Computed values

| formula | symmetry | case | functional | remark | CBM depth below vacuum [eV] |
|---|---|---|---|---|---|
| double perovskite Ba2MgUO6(100) surface | - | MgUO4 termination above Ba2O2, from the bulk band edges | DFT (r2SCAN) | - | 2.51 |
| RhVO4(001) surface | Cmcm | a half-occupied layer of Rh termination above O, from the bulk band edges | DFT (r2SCAN) | - | 4.91 |
| LaIrO3 | Pnma | (010) surface, ending in half a plane of Ir over O, from the bulk band edges | hybrid DFT (HSE06) | - | 3.53 |
| C10H12CdN4O4(010) surface | P-1 | H termination above C, 2 H and C, from the bulk band edges | hybrid DFT (HSE06) | - | 1.24 |
| Cu2MgSiTe3S(001) surface | Cm | a half-occupied layer of Cu termination above Te, from the bulk band edges | hybrid DFT (HSE06) | - | 3.41 |
| YIn(BO3)2 | R-3 | (10-14) surface, ending in O over O and YInB2O2, from the bulk band edges | DFT (r2SCAN) | - | 2.43 |
| YCuS2(100) surface | Pnma | S termination above Y, from the bulk band edges | hybrid DFT (HSE06) | - | 3.56 |
| ordered Mg0.8Zn0.2Se(11-20) surface | R3m | Mg4ZnSe5 termination above Mg4ZnSe5, from the bulk band edges | r2SCAN+rVV10 | - | 3.74 |
| aragonite-type NdBO3(101) surface | - | 2 O termination above Nd, from the bulk band edges | hybrid DFT (HSE06) | 4f levels left out | 0.36 |
| Hg2BeTe3(110) surface | Cmc21 | HgBeTe termination above Te, from the bulk band edges | hybrid DFT (HSE06) | - | 4.11 |
| Ag2CuAsO4(112) surface | P1 | a half-occupied layer of O termination above Ag2As, from the bulk band edges | hybrid DFT (HSE06) | - | 4.88 |
| Ba3ZnTa2O9 | P-3m1 | (10-11) surface, ending in half a plane of ZnO2 over BaO, from the bulk band edges | DFT (r2SCAN) | - | 1.70 |
| NaCuZr2F11(010) surface | P-1 | F termination above F and Zr, from the bulk band edges | hybrid DFT (HSE06) | - | 4.69 |
| α-CaZn2(PO4)2(100) surface | - | 3 O termination above ZnO, from the bulk band edges | DFT (r2SCAN) | - | 3.38 |
| ordered Ba0.25Sr0.75O(201) surface | Cmmm | BaSr3O4 termination above BaSr3O4, from the bulk band edges | DFT (r2SCAN) | - | 0.47 |
| GaAlO3(0001) surface | R32 | Ga termination above 3 O, from the bulk band edges | hybrid DFT (HSE06) | - | 1.63 |
| ordered GeTe0.25Se0.75(110) surface | Pmn21 | Se termination above Ge, from the bulk band edges | r2SCAN+rVV10 | - | 4.04 |
| Cs3PuO4(OH)2·3H2O(100) surface | C2/c | a half-occupied layer of CsO termination above H, from the bulk band edges | DFT (r2SCAN) | - | 2.67 |
| kesterite Cu2BeSnSe4(102) surface | - | Se termination above Cu2BeSnSe, from the bulk band edges | hybrid DFT (HSE06) | - | 4.66 |
| CuGaSeS(110) surface | Cc | Se termination above Ga, from the bulk band edges | hybrid DFT (HSE06) | - | 3.97 |
| CaBiCuS3(10-1) surface | P21/m | Ca termination above S, from the bulk band edges | DFT (r2SCAN) | - | 1.99 |
| Sc7BCl12(21-31) surface | R3 | Cl termination above Cl and Cl, from the bulk band edges | DFT (r2SCAN) | - | 3.62 |
| AgCrSe2(10-14) surface | R3m | a half-occupied layer of Ag termination above Se, from the bulk band edges | DFT (r2SCAN) | - | 4.40 |
| GeSb4Te6S(0001) surface | P-3m1 | Te termination above Sb and S, from the bulk band edges | hybrid DFT (HSE06) | - | 4.23 |
| SrGa2S4(011) surface | Fddd | S termination above 3 S, from the bulk band edges | hybrid DFT (HSE06) | - | 3.21 |
| Cu9O2(PO4)4(OH)2(001) surface | P-1 | O (out of CuO) termination above CuO, P (out of OP), a half-occupied layer of O, a half-occupied layer of O, O (out of OP), H, Cu, Cu (out of CuO) and O, from the bulk band edges | DFT (r2SCAN) | - | 5.61 |
| AgCrF4 | P21/c | (10-1) surface, ending in F over F and AgCr, from the bulk band edges | r2SCAN+U | - | 4.58 |
| Cu2ZnO4(111) surface | Fd-3m | Zn termination above 3 O, from the bulk band edges | hybrid DFT (HSE06) | - | 6.97 |
| NaUO2(BO3) | Pbcm | (100) facet, Na termination above O, from the bulk band edges | DFT (r2SCAN) | - | 4.05 |
| K2RuCl6(001) surface | C2/m | KCl2 termination above Cl, from the bulk band edges | r2SCAN+rVV10 | - | 5.52 |
| ZnMnS2(10-10) surface | P3m1 | ZnS termination above MnS, from the bulk band edges | DFT (r2SCAN) | - | 3.65 |
| Tm2MgSe4(111) surface | Fd-3m | a half-occupied layer of Tm termination above Mg, from the bulk band edges | r2SCAN+rVV10 | 4f levels left out | 3.41 |